First-principles data

## HI adsorbed on CO-precovered Ru(0001) with 9.8 CO per nm², 1.02 nm² cell
rev-vdW-DF2 results
remark: this method missed its lab check on clean surfaces; an adsorbed state may be short-lived
change in adsorption energy from the clean surface (positive if weaker): 0.15 eV

## amorphous InGaZnO_x (In/Ga/Zn molar ratio 2/3/1), O atom (bonded to 1 In, 1 Ga and 1 Zn; 3.23 Å from the defect) at interstitial H (charge -1; as H on metal; nearest metals Ga at 1.7 Å, In at 2.2 Å, Ga at 2.8 Å, Zn at 2.9 Å and In at 3.0 Å)
LAK on r²SCAN geometries results
remark: such values missed their lab check; a learned potential made the glass; usually not the lowest form at this charge; includes a lasting rearrangement of the glass; the sign means little, as η is near 1
quadrupole coupling C_Q of ¹⁷O: -4.85 MHz

## H-elimination step cyclo[C(CO)CHCHCHCH]* → cyclo[C(CO)CCHCHCH]* + H* on an Pt(111) slab
rev-vdW-DF2 results
remark: this method missed its lab check
activation barrier from the adsorbed reactant: 1.33 eV
energy of the transition state relative to the gas-phase reactant: -1.87 eV

## amorphous In-Ga-Zn oxide (In:Ga:Zn = 1:2:1), Ga atom (bonded to 4 O; 2.98 Å from the defect) at interstitial H (charge -1; as H on metal; nearest metals Zn at 1.6 Å, Ga at 1.9 Å, Ga at 3.0 Å, Ga at 3.1 Å and Ga at 3.2 Å)
r²SCAN results
remark: such values missed their lab check; a learned potential made the glass; usually not the lowest form at this charge
quadrupole coupling C_Q of ⁷¹Ga: 18.0 MHz
field-gradient asymmetry η: 0.35

## splitting of CH<sub>3</sub>N(CH<sub>3</sub>)CH<sub>2</sub>CHNCH* into N(CH<sub>3</sub>)<sub>2</sub>* and CH<sub>2</sub>CHNCH* on the NiAl(100) surface with aluminum as the outermost layer
optB88-vdW//rev-vdW-DF2 results
remark: not checked against measurements
reaction energy (each species adsorbed separately): -0.65 eV

## amorphous In-Zn-O with In:Zn = 1:2, O atom (bonded to 1 In and 3 Zn; 3.91 Å from the defect) at interstitial H (charge -1; as a hydroxyl; nearest metals Zn at 2.3 Å, In at 2.4 Å, Zn at 2.5 Å, Zn at 2.6 Å and In at 3.1 Å)
HSE06 on r²SCAN geometries results
remark: such values missed their lab check; a learned potential made the glass; it may ionize in a larger cell; metals trap two of the electrons, and in HSE06 such forms are almost never as stable as charge +1; includes a lasting rearrangement of the glass; the sign means little, as η is near 1
quadrupole coupling C_Q of ¹⁷O: -2.50 MHz

## silicon-rich amorphous SiN:H containing 13 at.% hydrogen (modeled as Si<sub>52</sub>N<sub>56</sub>H<sub>16</sub>), reaction Si-H + HCl → Si-Cl + H2 of one molecule with one Si-H bond, at one 1.48 Å bond picked as typical, with the attacked Si bonded to 1 H, 2 N and 1 Si, and the leaving H to 1 Si
PBE0-D3(BJ) on r²SCAN+rVV10 geometries results
remark: the same calculation in r2SCAN+rVV10 missed its lab check on reaction energies; the glass is a bond-switching model
reaction energy (from the free gas and the empty glass, with the by-product removed to the gas, negative if favourable): -0.36 eV

## bare W(110) surface, ordered monolayer of the carboxylic acid C8H8O2 (R-COOH → RCOO* + ½ H2, R = benzyl), 4.04 molecules per nm², 2 per cell
rev-vdW-DF2 results
remark: this kind of calculation missed its lab check; such tilts were far too large
mean tilt of the tails from the surface normal: 65.5 degrees

## amorphous In-Zn oxide (In:Zn = 1:3), O atom (bonded to 3 In and 1 Zn; 3.85 Å from the defect) at interstitial H (charge -1; as a hydroxyl; nearest metals Zn at 2.5 Å, In at 2.5 Å, Zn at 2.6 Å, In at 2.7 Å and Zn at 2.7 Å)
r²SCAN results
remark: not checked against measurements; a learned potential made the glass; it may ionize in a larger cell; metals trap two of the electrons, and in HSE06 such forms are almost never as stable as charge +1; without the cell's charged background, about 0.2 eV higher per unit of positive charge; with the core hole its sign may differ
initial-state O 1s binding-energy shift (relative to its element's mean in the defect-free film): 0.00 eV
initial-state O 1s binding-energy shift (relative to the same atom without the defect): -0.09 eV

## (2×1)-reconstructed Si(100) surface with each dimer atom capped by a single H, band of the C-O stretch of O bonded to C and Ir (mixed with the C-C stretch of CH bonded to two C; the higher in wavenumber of 2 such; 2 modes per cell) at the reacting site after the step Si-H* + Ir(acac)3 → Si-Ir(acac)2* + Hacac, 1.2 nm² cell
PBEsol results
remark: not checked against measurements; the product may have lower forms
infrared intensity (per cell, field normal to the surface): 25 km/mol

## otherwise clean InP(111)A-2×2, reaction CH3* + H* → CH4(g) (recombinative desorption) at two bonded surface atoms (In-CH3 and P-H), 1.80 nm² cell
RPBE//r²SCAN+rVV10 results
remark: not checked against measurements
reaction energy (to the separated products): -0.63 eV
reaction energy (to the adsorbed products, before desorption): -0.55 eV
desorption energy of the gaseous product: -0.08 eV

## gaseous Co(cod), name: (1,5-cyclooctadiene)cobalt
ωB97M-V//ωB97X-D3(BJ) results
remark: not checked against measurements; the ion is at best metastable; spin-contaminated; a ground state's spin is unsure
adiabatic electron affinity: -0.01 eV